DFT results

Compound  System  Theory  Remark  Energy of the molecular precursor state relative to the gas-phase molecule plus the empty glass [eV]
borosilicate glass (BSG) with 4 B atoms per 15 Si atoms (Si30B8O72 cell)  reaction B-O + NH3 → B-NH2 + H-O of one molecule with one B-O bond, one bond chosen for product stability, 1.37 Å long, coordination 3 O at the attacked B and 2 B at the leaving O, angle at that O 130°  r2SCAN+rVV10  not checked against measurements; the glass is a bond-switching model  -1.03
porous organosilicate glass (SiCOH) with two methyl groups to three Si (modelled as Si27C18O45H54)  reaction Si-O + HF → Si-F + H-O of one molecule with one Si-O bond, at one 1.64 Å bond picked for a low transition state, with the attacked Si bonded to 3 O and 1 C, and the leaving O to 2 Si at an angle of 128° to the bond  rev-vdW-DF2 on r2SCAN+rVV10 geometries  not checked against measurements; the glass is a bond-switching model  -0.26
glassy Al2SiO5  reaction Si-O + NH3 → Si-NH2 + H-O of one molecule with one Si-O bond, at a single typical bond 1.57 Å long, where the attacked silicon has 4 Si–O bonds and the leaving oxygen has 1 O–Si and 1 O–Al bonds 162° apart  r2SCAN+rVV10  not checked against measurements; a learned potential made the glass; other bonds change too; the search is unsure in glasses with a metal  -1.79
glassy Si4O5N2  reaction Si-O + H2O → Si-OH + H-O of one molecule with one Si-O bond, single typical site: bond length 1.62 Å, Si under attack with 3 O and 1 N neighbors, departing O with 2 Si neighbors and a bond angle of 124°  rev-vdW-DF2 on r2SCAN+rVV10 geometries  not checked against measurements; a learned potential made the glass  -0.46
B- and P-doped silica glass with B:P:Si = 3:2:14 (simulated as Si28B6P4O75)  reaction P=O + HF → P(F)-OH of one molecule with one P=O bond, at one representative 1.45 Å bond, attacked P with P–O bond lengths of 1.45, 1.54, 1.57 and 1.60 Å, double-bonded O bound to 1 P  r2SCAN on r2SCAN+rVV10 geometries  not checked against measurements; the glass is a bond-switching model  -0.13
amorphous silicon nitride with excess silicon and 13 at.% incorporated H (SiN:H, simulated as Si52N56H16)  reaction Si-Si + H2O → Si-OH + H-Si of one molecule with one Si-Si bond, attack on Si bonded to 3 N and 1 Si at one representative 2.34 Å bond, displacing Si bonded to 2 N and 2 Si at 98°, 118° and 121° to the breaking bond  r2SCAN on r2SCAN+rVV10 geometries  not checked against measurements; the glass is a bond-switching model  0.90
amorphous organosilica (SiCOH) with a quarter of its siloxane linkages replaced by Si-CH2-Si (represented by Si32C16O48H32)  reaction Si-O + NH3 → Si-NH2 + H-O of one molecule with one Si-O bond, one bond chosen for product stability, 1.62 Å long, coordination 4 O at the attacked Si and 2 Si at the leaving O, angle at that O 131°  rev-vdW-DF2 on r2SCAN+rVV10 geometries  not checked against measurements; the glass is a bond-switching model  -0.46
amorphous Si40C44H60 (SiC:H, [H] = 42 at.%)  reaction Si-CH3 + H2O → Si-OH + CH4 of one molecule with one Si-CH3 bond, attack at Si in 4-fold C coordination, breaking a typical 1.89 Å bond to C, which has 3 H and 1 Si nearest neighbors and bond angles of 104°, 109° and 122° with that bond  r2SCAN+rVV10  not checked against measurements; the glass is a bond-switching model  -0.43
glassy MgSiO3  reaction Si-O + NH3 → Si-NH2 + H-O of one molecule with one Si-O bond, at one 1.56 Å bond picked for a low transition state and for a low product, with the attacked Si bonded to 4 O, and the leaving O to 1 Si and 1 Mg at an angle of 135° to the bond  r2SCAN+rVV10  not checked against measurements; a learned potential made the glass; other bonds change too; the search is unsure in glasses with a metal  -1.22
carbon-doped oxide (SiCOH) with one CH3 per Si (amorphous Si22C22O33H66 model)  reaction Si-CH3 + H2 → Si-H + CH4 of one molecule with one Si-CH3 bond, single site chosen for a low-energy transition state: bond length 1.86 Å, Si under attack with 2 O and 2 C neighbors, departing C with 3 H and 1 Si neighbors and angles to the bond of 110°, 111° and 112°  PBE0-D3(BJ) on r2SCAN+rVV10 geometries  not checked against measurements; the glass is a bond-switching model  -0.09
hydrogenated amorphous SiCN with 39 atomic percent hydrogen (simulated as Si36N22C28H54)  reaction Si-CH3 + H2O → Si-OH + CH4 of one molecule with one Si-CH3 bond, site selected as typical, Si–C distance 1.87 Å, first shell of 2 N and 2 C for the attacked Si, 3 H and 1 Si for the leaving C, Si–C–neighbor angles 110°, 111°, 113°  r2SCAN on r2SCAN+rVV10 geometries  not checked against measurements; the glass is a bond-switching model  -0.48
H-containing amorphous SiOCN (11 at.% H, simulated as Si40O40N18C10H14)  reaction Si-O + NH3 → Si-NH2 + H-O of one molecule with one Si-O bond, one typical scissile bond of 1.63 Å, first coordination shell of the attacked Si: 1 O, 2 N, 1 C, of the leaving O: 2 Si subtending 114°  rev-vdW-DF2 on r2SCAN+rVV10 geometries  not checked against measurements; the glass is a bond-switching model  -0.70
glassy Si2N2O  reaction Si-O + HF → Si-F + H-O of one molecule with one Si-O bond, one bond selected for low ETS, r = 1.63 Å, θ(Si–O–Si) = 122°, nearest neighbors of attacked Si: 3 O and 1 N, of leaving O: 2 Si  r2SCAN on r2SCAN+rVV10 geometries  not checked against measurements; a learned potential made the glass  -0.42
F-doped silicon oxide (SiOF) with 7 at.% F (amorphous Si36F8O68 model)  reaction Si-O + H2 → Si-H + H-O of one molecule with one Si-O bond, attack on Si bonded to 1 F and 3 O, at one 1.62 Å bond chosen for a low-energy TS, the leaving O linking 2 Si at 122°  rev-vdW-DF2 on r2SCAN+rVV10 geometries  not checked against measurements; the glass is a bond-switching model  -0.07
Si44N62H26 model of a-SiN:H with 20% hydrogen content  reaction Si-N + H2S → Si-SH + H-N of one molecule with one Si-N bond, single typical site: bond length 1.75 Å, Si under attack with 4 N neighbors, departing N with 3 Si neighbors and angles to the bond of 112° and 124°  PBE0-D3(BJ) on r2SCAN+rVV10 geometries  not checked against measurements; the glass is a bond-switching model  0.55
glassy Zn2SiO4  reaction Si-O + H2O → Si-OH + H-O of one molecule with one Si-O bond, attack at Si with 4 O nearest neighbors, breaking a typical 1.66 Å bond to O, which has 2 Si and 1 Zn neighbors and bond angles of 120° and 121° with that bond  r2SCAN+rVV10  not checked against measurements; a learned potential made the glass; other bonds change too; the search is unsure in glasses with a metal; includes a lasting rearrangement of the glass  -0.17
P-doped silica glass (PSG, atomic P/Si = 1/8, Si32P4O74 supercell)  reaction Si-O + HCl → Si-Cl + H-O of one molecule with one Si-O bond, breaking one 1.63 Å bond, chosen for its low saddle-point energy, between an attacked Si with 4 O ligands and a leaving O linking 2 Si at an angle of 137°  rev-vdW-DF2 on r2SCAN+rVV10 geometries  not checked against measurements; the glass is a bond-switching model  -0.38
Si36O75H6 model of amorphous SiO2 with a 1:6 OH-to-Si ratio  reaction Si-OH + NH3 → Si-NH2 + H2O of one molecule with one Si-OH bond, single typical site, bond length 1.61 Å, target Si coordination: 4 O, leaving O coordination: 1 H and 1 Si, angle to the bond at O: 123°  r2SCAN on r2SCAN+rVV10 geometries  not checked against measurements; the glass is a bond-switching model  -0.35
glassy SiO2  reaction Si-O + HBr → Si-Br + H-O of one molecule with one Si-O bond, at a typical Si–O–Si linkage of 158°, breaking bond 1.61 Å, target Si bonded to 4 O, leaving O to 2 Si  PBE0-D3(BJ) on r2SCAN+rVV10 geometries  not checked against measurements; a learned potential made the glass  -0.33
glassy Hf2Si2O5N2  reaction Si-N + NH3 → Si-NH2 + H-N of one molecule with one Si-N bond, at one 1.78 Å bond picked for a low transition state and for a low product, with the attacked Si bonded to 3 O and 1 N, and the leaving N to 3 Si at angles of 116° and 120° to the bond  PBE0-D3(BJ) on r2SCAN+rVV10 geometries  not checked against measurements; a learned potential made the glass; the search is unsure in glasses with a metal  -0.24
amorphous Al2O3  reaction Al-O + H2O → Al-OH + H-O of one molecule with one Al-O bond, at one 1.95 Å bond picked as typical, with the attacked Al bonded to 5 O, and the leaving O to 3 Al at angles of 98° and 121° to the bond  rev-vdW-DF2 on r2SCAN+rVV10 geometries  not checked against measurements; a learned potential made the glass; other bonds change too; the search is unsure in glasses with a metal; includes a lasting rearrangement of the glass  0.15
organosilicate glass (SiCOH) with one methyl group to three Si (modelled as Si30C10O55H30)  reaction Si-O + HCl → Si-Cl + H-O of one molecule with one Si-O bond, at one 1.62 Å bond picked as typical, with the attacked Si bonded to 4 O, and the leaving O to 2 Si at an angle of 132° to the bond  r2SCAN on r2SCAN+rVV10 geometries  not checked against measurements; the glass is a bond-switching model  -0.15
amorphous MgAl2O4  reaction Mg-O + H2O → Mg-OH + H-O of one molecule with one Mg-O bond, at one 2.05 Å bond picked as typical, with the attacked Mg bonded to 5 O, and the leaving O to 3 Al and 1 Mg at angles of 96°, 111° and 114° to the bond  r2SCAN on r2SCAN+rVV10 geometries  not checked against measurements; a learned potential made the glass; other bonds change too; the search is unsure in glasses with a metal  0.94
amorphous As2Se3  reaction As-Se + H2O → As-OH + H-Se of one molecule with one As-Se bond, at one 2.4 Å bond picked as typical, with the attacked As bonded to 3 Se, and the leaving Se to 1 Se and 1 As at an angle of 97° to the bond  PBE0-D3(BJ) on r2SCAN+rVV10 geometries  not checked against measurements; a learned potential made the glass  -0.51
amorphous SiOₓ with x = 1.75 (modelled as Si40O70)  reaction Si-Si + H2O → Si-OH + H-Si of one molecule with one Si-Si bond, at one 2.35 Å bond picked for a low product and as typical, with the attacked Si bonded to 3 O and 1 Si, and the leaving Si to 3 O and 1 Si at angles of 102°, 103° and 132° to the bond  r2SCAN+rVV10  not checked against measurements; the glass is a bond-switching model  -0.63
hydrogenated amorphous SiCN with 21 atomic percent hydrogen (simulated as Si46N32C26H28)  reaction Si-H + NH3 → Si-NH2 + H2 of one molecule with one Si-H bond, one representative site: d(Si–H) = 1.49 Å, attacked Si neighbors 1 H + 1 N + 2 C, leaving H neighbors 1 Si  rev-vdW-DF2 on r2SCAN+rVV10 geometries  not checked against measurements; the glass is a bond-switching model; other bonds change too; this glass's gap and easiest reactions may be those of defects  0.38
glassy CaMgSi2O6  reaction Si-O + H2O → Si-OH + H-O of one molecule with one Si-O bond, attack at Si with 4 O nearest neighbors, breaking a typical 1.68 Å bond to O, which has 2 Si and 1 Ca neighbors and bond angles of 89° and 124° with that bond  PBE0-D3(BJ) on r2SCAN+rVV10 geometries  not checked against measurements; a learned potential made the glass; other bonds change too; the search is unsure in glasses with a metal; includes a lasting rearrangement of the glass  0.54
amorphous SiOₓ with x = 1.5 (modelled as Si44O66)  reaction Si-Si + HF → Si-F + H-Si of one molecule with one Si-Si bond, at one 2.42 Å bond picked for a low transition state, with the attacked Si bonded to 2 O and 2 Si, and the leaving Si to 2 O and 2 Si at angles of 101°, 105° and 125° to the bond  r2SCAN on r2SCAN+rVV10 geometries  not checked against measurements; the glass is a bond-switching model  -0.29
glassy La2Si2O7  reaction Si-O + H2O → Si-OH + H-O of one molecule with one Si-O bond, attack at Si with 4 O nearest neighbors, breaking a typical 1.64 Å bond to O, which has 1 Si and 2 La neighbors and bond angles of 95° and 118° with that bond  r2SCAN on r2SCAN+rVV10 geometries  not checked against measurements; a learned potential made the glass; other bonds change too; the search is unsure in glasses with a metal  -0.11
glassy GeS2  reaction Ge-S + HF → Ge-F + H-S of one molecule with one Ge-S bond, at a typical Ge–S–Ge linkage of 82°, breaking bond 2.26 Å, target Ge bonded to 4 S, leaving S to 2 Ge  r2SCAN on r2SCAN+rVV10 geometries  not checked against measurements; a learned potential made the glass  0.15